First-principles data

* H-terminated Si(111) (one H per surface Si atom), gain peak (mostly the Si-H stretch of SiH bonded to three Si; the higher in wavenumber of 2 such) in the infrared difference spectrum (after less before, reacting groups only, field normal to the surface, 20 cm-1 line width) of the step Si-H* + Hf(NEtMe)4 → Si-Hf(NEtMe)3* + HNEtMe, cell area 1.2 nm²: r²SCAN+rVV10 (remark: not checked against measurements; this method's intensities are noisy on Si and Ge, and weak ones by twofold or more; the product may have lower forms) increase in infrared intensity per cell (equivalent single line of the same height) 19 km/mol